Simulation summary

BaCu$_2$Si [P6$_3$/mmc] by r²SCAN => energy of formation -0.29 eV per atom
Hf$_2$PdNi$_3$Al$_2$ [P3m1] by PBEsol => energy of formation -0.69 eV per atom
Li$_6$AsBi [P-6m2] by LDA => energy of formation -0.65 eV per atom
InGa$_4$Al$_2$As$_7$ [R3m] by PBEsol => energy of formation -0.32 eV per atom
CsYMnCl$_6$ [P-31m] by PET-OMat-S (machine-learned potential) => energy of formation -2.00 eV per atom
Ta$_{12}$Os$_3$Ir [I4/mmm] by PBEsol => energy of formation -0.27 eV per atom
Mg$_2$Cu$_2$BiSb [P-4m2] by r²SCAN+SOC => energy of formation -0.22 eV per atom
NbCo$_3$Ge$_2$ [P6$_3$/mmc] by PBEsol => energy of formation -0.40 eV per atom
Ti3TaAl2N2 [P-3m1], P-3m1 order with 0% unlike pairs by PET-OMat-S (machine-learned potential) => energy of formation -1.08 eV per atom
K$_2$Pb$_2$AsP [R3m] by r²SCAN => energy of formation -0.43 eV per atom
Ag$_2$Cu$_7$Sn$_3$ [P3m1] by LDA (remark: doubtful: it includes the strain energy of another functional's geometry) => energy of formation 0.13 eV per atom
InGaAlTe$_4$ [P-4], P-4 ordering, 67% unlike pairs by r²SCAN (remark: doubtful: it includes the strain energy of another functional's geometry) => energy of formation -0.38 eV per atom
Hf$_2$WS$_2$Se$_4$ [P3m1] by HSE06 (remark: doubtful: it includes the strain energy of another functional's geometry) => energy of formation -1.09 eV per atom
Ag$_2$MnI$_6$ [Fm-3m] by vdW-DF2 (remark: doubtful: it includes the strain energy of another functional's geometry) => energy of formation -0.38 eV per atom
HfSnPt$_2$Te$_8$ [C2/m] by r²SCAN+rVV10 => energy of formation -0.49 eV per atom
MgZnSeTe [Pmm2] by PET-MAD-S 1.6 (machine-learned potential) => energy of formation -0.97 eV per atom
NiSi$_2$P$_3$ [Cm], Cm ordering by BEEF-vdW => energy of formation -0.21 eV per atom
LuTi$_2$Ir$_2$ [I4/mmm] by GAM (remark: doubtful: it includes the strain energy of another functional's geometry) => energy of formation -0.32 eV per atom
GaAlBP3 [Cm] by SevenNet-0 (machine-learned potential) => energy of formation -0.35 eV per atom
La5Sn3 [P63/mcm] by SevenNet-0 (machine-learned potential) => energy of formation -0.72 eV per atom
C$_5$H$_4$N$_2$O$_3$S$_2$ [P-1] by HSE06+D3(BJ) => energy of formation -0.42 eV per atom
MoPtSe$_3$Te [Cm] by rev-vdW-DF2 => energy of formation -0.25 eV per atom
CaCuTiH6 [F-43m] by PBEsol => energy of formation -0.04 eV per atom
Mg$_6$SnSiNF [F-43m] by r²SCAN => energy of formation -0.75 eV per atom